Simulation summary

## Ga2TiF6 (space group P-3m1)
r²SCAN+U+rVV10 shifted to the HSE06 gap results
refractive index at long wavelengths: 2.00
electronic permittivity: 4.00
refractive index at 589 nm: 2.14
birefringence at long wavelengths: 0.278
birefringence at 589 nm: 0.365
onset of direct absorption at 1 per μm: 1.37 eV

## orthorhombic Sm2PdO4 (space group Cmce, No. 64)
r²SCAN shifted to the HSE06 gap results
refractive index at long wavelengths: 2.37
electronic permittivity: 5.61
refractive index at 589 nm: 2.67
birefringence at long wavelengths: 0.465
birefringence at 589 nm: 0.816
onset of direct absorption at 1 per μm: 2.51 eV

## rhombohedral WSb3(PO4)6 (space group R3, No. 146)
r²SCAN+U shifted to the HSE06 gap results
refractive index at long wavelengths: 1.88
electronic permittivity: 3.54
refractive index at 589 nm: 1.72
birefringence at long wavelengths: 0.018
birefringence at 589 nm: 0.044
onset of direct absorption at 1 per μm: 1.63 eV

## triclinic C24H27NO6 (space group P1, No. 1)
r²SCAN+rVV10 shifted to the HSE06 gap results
refractive index at long wavelengths: 1.75
electronic permittivity: 3.08
refractive index at 589 nm: 1.81
birefringence at long wavelengths: 0.262
birefringence at 589 nm: 0.316
Abbe number: 17

## Y2Te3 (space group Fddd)
r²SCAN shifted to the HSE06 gap+SOC results
refractive index at long wavelengths: 2.88
electronic permittivity: 8.30
refractive index at 589 nm: 3.83
birefringence at long wavelengths: 0.009
birefringence at 589 nm: 0.021
onset of direct absorption at 1 per μm: 1.91 eV

## monoclinic Ag2HgICl3 (space group Cm, No. 8)
r²SCAN+rVV10 shifted to the HSE06 gap results
refractive index at long wavelengths: 2.18
electronic permittivity: 4.74
refractive index at 589 nm: 2.30
birefringence at long wavelengths: 0.263
birefringence at 589 nm: 0.342
onset of direct absorption at 1 per μm: 2.72 eV

## CaCu2SnS4 (space group I-42m)
r²SCAN shifted to the HSE06 gap results
refractive index at long wavelengths: 2.53
electronic permittivity: 6.40
refractive index at 589 nm: 2.89
birefringence at long wavelengths: 0.026
birefringence at 589 nm: 0.023
onset of direct absorption at 1 per μm: 1.91 eV

## monoclinic KVBrCl4 (space group C2/m, No. 12)
r²SCAN+U+rVV10 shifted to the HSE06 gap results
refractive index at long wavelengths: 1.91
electronic permittivity: 3.66
refractive index at 589 nm: 2.03
birefringence at long wavelengths: 0.151
birefringence at 589 nm: 0.196
onset of direct absorption at 1 per μm: 2.51 eV

## ThPuBr6 (space group R-3)
r²SCAN+rVV10 shifted to the HSE06 gap results
refractive index at long wavelengths: 2.24
electronic permittivity: 5.00
refractive index at 589 nm: 1.80
birefringence at long wavelengths: 0.079
birefringence at 589 nm: 0.206
onset of direct absorption at 1 per μm: 1.30 eV

## Ag4IBr2Cl (space group I-42m)
r²SCAN+rVV10 shifted to the HSE06 gap results
refractive index at long wavelengths: 2.01
electronic permittivity: 4.02
refractive index at 589 nm: 2.11
birefringence at long wavelengths: 0.023
birefringence at 589 nm: 0.024
onset of direct absorption at 1 per μm: 2.48 eV

## monoclinic K3Ba2NpSe6 (space group C2/m, No. 12)
r²SCAN+rVV10 shifted to the HSE06 gap results
refractive index at long wavelengths: 2.38
electronic permittivity: 5.65
refractive index at 589 nm: 2.20
birefringence at long wavelengths: 0.141
birefringence at 589 nm: 0.177
onset of direct absorption at 1 per μm: 1.25 eV

## monoclinic Sr2IrTaO6 (space group C2/m, No. 12)
r²SCAN shifted to the HSE06 gap results
refractive index at long wavelengths: 2.24
electronic permittivity: 5.03
refractive index at 589 nm: 2.32
birefringence at long wavelengths: 0.014
birefringence at 589 nm: 0.015
Abbe number: 20

## Tl2UO4 (space group I4/mmm)
r²SCAN shifted to the HSE06 gap+SOC results
refractive index at long wavelengths: 2.21
electronic permittivity: 4.87
refractive index at 589 nm: 2.29
birefringence at long wavelengths: 0.084
birefringence at 589 nm: 0.080
Abbe number: 20

## trigonal LiAgMoCl6 (space group P-31c, No. 163)
r²SCAN+U shifted to the HSE06 gap results
refractive index at long wavelengths: 2.11
electronic permittivity: 4.43
refractive index at 589 nm: 2.26
birefringence at long wavelengths: 0.033
birefringence at 589 nm: 0.081
onset of direct absorption at 1 per μm: 1.36 eV

## monoclinic NaLuPdO3 (space group C2/m, No. 12)
r²SCAN shifted to the HSE06 gap results
refractive index at long wavelengths: 2.26
electronic permittivity: 5.10
refractive index at 589 nm: 2.40
birefringence at long wavelengths: 0.405
birefringence at 589 nm: 0.570
onset of direct absorption at 1 per μm: 2.83 eV

## monoclinic La2CdPdO6 (space group P2_1/c, No. 14)
r²SCAN shifted to the HSE06 gap results
refractive index at long wavelengths: 2.38
electronic permittivity: 5.66
refractive index at 589 nm: 2.52
birefringence at long wavelengths: 0.051
birefringence at 589 nm: 0.064
Abbe number: 12